Simulation summary

ordered PtSe0.5S0.5Te in P3m1, #156, superlattice with 2/2 periodicity by PBE+D3(BJ) → density of states within about 0.4 eV of the Fermi level 0.296 states/eV per atom